At the DFT (r2SCAN) level, a Ga atom (bonded to 5 O; 3.66 Å from the defect) at interstitial H (charge +1; as a hydroxyl; nearest metals Zn at 2.2 Å, In at 2.6 Å, Ga at 2.7 Å, In at 2.8 Å and Ga at 2.9 Å) in amorphous InGaZnO4 (remark: not checked against measurements; a learned potential made the glass; without the cell's charged background, about 0.2 eV higher per unit of positive charge; with the core hole its sign may differ) shows a Ga 1s BE shift (initial state only) vs. mean Ga BE of the defect-free film of -0.12 eV and an initial-state chemical shift of the Ga 1s XPS binding energy from the same atom's defect-free value of -0.17 eV.

According to RPBE//rev-vdW-DF2, the surface reaction CHNH2_ads → NH2_ads + CH_ads on CoSi2(111), Si termination has a forward activation barrier from the adsorbed reactant of 0.83 eV.

According to HSE06 on r2SCAN geometries, an In atom (bonded to 6 O at 2.09 to 2.25 Å) in non-crystalline In–Ga–Zn oxide with [In]:[Ga]:[Zn] = 2:1:3 (defect-free, quenched sample 1) (remark: such values missed their lab check, which had only other elements; a learned potential made the glass) has an indium-115 quadrupolar coupling C_Q of -152 MHz.

At the DFT (r2SCAN) level, an O atom (bonded to 4 In; 3.32 Å from the defect) at an O vacancy holding one H (charge -1; as H on metal; the missing O was bonded to 2 In and 1 Ga; nearest metals Ga at 1.9 Å, In at 2.2 Å, In at 2.5 Å, In at 3.5 Å and In at 3.7 Å) in amorphous In-Ga-Zn oxide (In:Ga:Zn = 3:1:1) (remark: such values missed their lab check; a learned potential made the glass; it may ionize in a larger cell; metals trap two of the electrons, and in HSE06 such forms are almost never as stable as charge +1) shows an oxygen-17 quadrupolar coupling C_Q of 2.65 MHz and an asymmetry parameter of the nuclear quadrupole interaction of 0.35.